{"compound": "3C-carborundum", "space_group": "No. 216", "system": "(110) surface plane, H-passivated thin film, t = 9.2 Å", "method": "DFT (PBEsol)", "nucleus-to-nucleus film thickness excluding hydrogen atoms [Å]": 7.675, "smallest separation between two non-hydrogen atoms [Å]": 1.867}
{"compound": "wurtzite SiGe", "space_group": "No. 186", "system": "(11-20) surface plane, H-passivated thin film, t = 5.9 Å", "method": "DFT (r2SCAN)", "nucleus-to-nucleus film thickness excluding hydrogen atoms [Å]": 3.849, "smallest separation between two non-hydrogen atoms [Å]": 2.384}
{"compound": "4H-germanium", "system": "(0001) surface plane, H-passivated thin film, t = 20.0 Å", "method": "DFT (r2SCAN)", "nucleus-to-nucleus film thickness excluding hydrogen atoms [Å]": 17.15, "smallest separation between two non-hydrogen atoms [Å]": 2.441}
{"compound": "SnGe", "space_group": "No. 51", "system": "(100) surface plane, H-passivated thin film, t = 4.3 Å", "method": "DFT (PBEsol)", "nucleus-to-nucleus film thickness excluding hydrogen atoms [Å]": 2.133, "smallest separation between two non-hydrogen atoms [Å]": 2.428}